Calculated properties

Within r²SCAN, substitutional Ba on the La site in tetragonal LaIrSi3 in I4mm, No. 107 (site fraction 1/5) is found to have a lattice constant a of 4.303 Å, a lattice constant c of 9.929 Å, a mean distance from the doped site to its 17 nearest neighbours of 3.316 Å and a change in volume per atom of 1.347 %.